Computed values

Within r2SCAN, Ca<sub>2</sub>YN<sub>2</sub> (P6<sub>3</sub>/mmc, No. 194) is found to have a volumetric mass density of 3.25 g/cc, a cohesion energy of 4.88 eV per atom and a DOS at the Fermi level of 0.144 per eV per atom. AuTa5AsN3 (P3m1) (no spin) was studied in r2SCAN, where its volumetric mass density equals 15.17 g/cc, its cohesion energy equals 6.73 eV per atom and its DOS at the Fermi level equals 0.24 per eV per atom.